Calculated properties

compound; case; method; remark; result
amorphous InGaZnO4 of low density (5.24 g/cm³); "Zn atom (neighbours O at 1.93, 1.94 and 1.98 Å; H at 1.71 Å; nearest metal Zn at 2.87 Å; 1.71 Å from the defect) at an O vacancy holding one H (charge 0; as H on metal; the missing O was bonded to 2 Ga and 1 Zn; nearest metals Zn at 1.6 Å, Ga at 1.9 Å, Ga at 2.7 Å, Zn at 2.8 Å and Zn at 3.6 Å)"; HSE06 on r2SCAN geometries; "a learned potential made the glass; this form is never the stable one in HSE06"; "s-orbital spin population in the atom's PAW sphere 0.006 electrons; p-projected spin density integrated over the atomic PAW sphere 0.008 electrons; atomic d spin population ρd within the PAW radius 0.003 electrons"
non-crystalline In-Zn oxide of metal composition In:Zn = 2:1; "O atom (neighbours In at 2.13 Å (which has 6 O), In at 2.18 Å (5 O), In at 2.19 Å (6 O), In at 2.23 Å (4 O); 2.61 Å from the defect) at an O vacancy with one H 3.1 Å away (charge 0; as H on metal; the missing O was bonded to 3 In and 1 Zn; the metals nearest to the vacant site are In at 1.8 Å, In at 2.2 Å, In at 2.2 Å, In at 3.4 Å and In at 3.5 Å)"; HSE06 on r2SCAN geometries; "a learned potential made the glass; the structure isn't a minimum in HSE06; this form is never the stable one in HSE06"; "s-orbital spin population in the atom's PAW sphere 0.003 electrons; p-projected spin density integrated over the atomic PAW sphere 0.044 electrons"
amorphous In-Ga-Zn oxide (In:Ga:Zn = 1:3:6); "O atom (neighbours Ga at 1.85 Å (which has 3 O), Zn at 2.02 Å (6 O), Zn at 2.17 Å (4 O), In at 2.25 Å (5 O); 2.42 Å from the defect) at an O vacancy with one H 2.8 Å away (charge 0; as H on metal; the missing O was bonded to 2 In, 1 Ga and 1 Zn; the metals nearest to the vacant site are In at 1.2 Å, Zn at 1.9 Å, Ga at 2.5 Å, In at 3.2 Å and Zn at 3.4 Å)"; LAK on r2SCAN geometries; "a learned potential made the glass; it may ionize in a larger cell; this form is never the stable one in HSE06"; "s-orbital spin population in the atom's PAW sphere 0.005 electrons; p-projected spin density integrated over the atomic PAW sphere 0.037 electrons"
am-Ga2O3; "H atom (neighbours Ga at 1.54 Å (which has 3 O), Ga at 1.93 Å (4 O); nearest O at 2.38 and 2.50 Å) at an O vacancy with one H 2.9 Å away (charge 0; as H on metal; the missing O was bonded to 3 Ga; the metals nearest to the vacant site are Ga at 1.4 Å, Ga at 1.8 Å, Ga at 2.6 Å, Ga at 3.4 Å and Ga at 3.5 Å)"; HSE06 on r2SCAN geometries; "a learned potential made the glass; this form is never the stable one in HSE06"; s-orbital spin population in the atom's PAW sphere 0.001 electrons
a-InGaZnO (In:Ga:Zn = 1:1:2); "Zn atom (neighbours O at 1.94, 2.01, 2.04 and 2.07 Å; nearest metal Zn at 2.89 Å; 5.28 Å from the defect) at an O vacancy (charge +1; the missing O was bonded to 2 Ga and 1 Zn; nearest metals Ga at 1.9 Å, Zn at 2.3 Å, Ga at 2.4 Å, Zn at 3.1 Å and Ga at 3.5 Å)"; DFT-r2SCAN; "a learned potential made the glass; this form is never the stable one in HSE06"; "s-orbital spin population in the atom's PAW sphere 0.006 electrons; p-projected spin density integrated over the atomic PAW sphere 0.004 electrons; atomic d spin population ρd within the PAW radius 0.001 electrons"
a-InGaZnO (In:Ga:Zn = 2:3:1); "In atom (neighbours O at 2.07, 2.09, 2.13, 2.15 and 2.26 Å; nearest metal Zn at 3.16 Å; 4.34 Å from the defect) at an O vacancy holding one H (charge 0; as H on metal; the missing O was bonded to 2 In and 2 Ga; nearest metals Ga at 2.0 Å, In at 2.1 Å, Ga at 2.2 Å, In at 2.2 Å and Zn at 3.4 Å)"; DFT-r2SCAN; "a learned potential made the glass; it may ionize in a larger cell; this form is never the stable one in HSE06"; "s-orbital spin population in the atom's PAW sphere 0.006 electrons; p-projected spin density integrated over the atomic PAW sphere 0.000 electrons; atomic d spin population ρd within the PAW radius 0.000 electrons"
non-crystalline In-Ga oxide of metal composition In:Ga = 1:2; "In atom (neighbours O at 2.09, 2.14, 2.14, 2.17 and 2.26 Å; nearest metal Ga at 3.07 Å; 6.3 Å from the defect) at an O vacancy holding one H (charge 0; as H on metal; the missing O was bonded to 2 In and 2 Ga; nearest metals Ga at 1.8 Å, In at 2.0 Å, In at 2.3 Å, Ga at 2.5 Å and Ga at 3.7 Å)"; LAK on r2SCAN geometries; "a learned potential made the glass; it may ionize in a larger cell; this form is never the stable one in HSE06"; "s-orbital spin population in the atom's PAW sphere 0.002 electrons; p-projected spin density integrated over the atomic PAW sphere 0.000 electrons; atomic d spin population ρd within the PAW radius 0.000 electrons"
non-crystalline In-Ga oxide of metal composition In:Ga = 1:5; "Ga atom (neighbours O at 1.78, 1.79 and 1.87 Å; nearest metal Ga at 2.73 Å; 1.78 Å from the defect) at an O vacancy with one H 3.9 Å away (charge 0; as H on metal; the missing O was bonded to 1 In and 2 Ga; the metals nearest to the vacant site are Ga at 1.8 Å, In at 1.8 Å, Ga at 2.3 Å, In at 3.3 Å and Ga at 3.5 Å)"; HSE06 on r2SCAN geometries; "a learned potential made the glass; this form is never the stable one in HSE06"; "s-orbital spin population in the atom's PAW sphere 0.023 electrons; p-projected spin density integrated over the atomic PAW sphere 0.052 electrons; atomic d spin population ρd within the PAW radius 0.018 electrons"
amorphous In-Ga-Zn oxide (In:Ga:Zn = 1:1:4); "Zn atom (neighbours O at 1.95, 1.96 and 1.98 Å; nearest metal Zn at 2.72 Å; 1.78 Å from the defect) with the most spin in its sphere at an O vacancy (charge +1; the missing O was bonded to 4 Zn; nearest metals Zn at 1.8 Å, Zn at 2.1 Å, Zn at 3.1 Å, Zn at 3.2 Å and In at 3.4 Å)"; DFT-r2SCAN; "a learned potential made the glass; it may ionize in a larger cell; this form is never the stable one in HSE06"; "s-orbital spin population in the atom's PAW sphere 0.061 electrons; p-projected spin density integrated over the atomic PAW sphere 0.051 electrons; atomic d spin population ρd within the PAW radius 0.006 electrons"